Simulation summary

We ran HSE06 with spin–orbit coupling on holes in SrGa2P2 in R-3m and found that its Seebeck coefficient at 900 K (doping 1e+18 per cm³) is 154 μV/K, its Seebeck coefficient at 900 K (doping 1e+19 per cm³) is 243 μV/K and its Seebeck coefficient at 900 K (doping 1e+20 per cm³) is 103 μV/K.